Computed values

Ba2Mg6Ge3 (space group P31m), Ga substituting for Ge, 1 in 9 by hybrid DFT (HSE06) -> ΔE_sub 0.60 eV
scandium thiophosphate, V_S⁰ (site 2 of 4) in a sheet, 36-site supercell by N12-SX (remark: doubtful) -> ionization energy 6.50 eV
Ga₂AlP₃(0 1 0) surface (space group Cc), d_slab = 17.3 Å by hybrid DFT (HSE06) -> electron affinity (EA) 4.11 eV
MgSc₂RuC (space group P4/mmm), Mgᵢ⁰, 30-atom host supercell, chemical potentials taken from the elemental phases by MACE-MPA-0 (machine-learned potential) -> E_f 4.95 eV
HgZn4S2Te3 (space group R3m), neutral S vacancy (site 1 of 2), 40-atom cell by DFT (r2SCAN) -> total spin magnetic moment of the cell 0.000 μ_B, maximum local spin moment 0.000 μ_B
Sr₂Ca₆Si₃Ge (space group Pm) by PET-OMat-S+D3(BJ) (machine-learned potential) -> volume 27.9 Å3/atom
Zn₄C₄PN₇ (space group P1) by DFT (PBEsol) -> CBM effective mass 1.29 m0
CsKAgSb(1 1 0) surface (space group Ama2), d_slab = 10.2 Å by DFT (r2SCAN) -> computed VBM–CBM gap 0.81 eV